DFT results

## LaY<sub>5</sub>In<sub>6</sub> in No. 71
r²SCAN results
occupation n_5s per In atom: 1.2
occupied In 5s band center relative to the Fermi level: -5.83 eV
occupation n_5p per In atom: 2.2
occupied In 5p band center relative to the Fermi level: -2.14 eV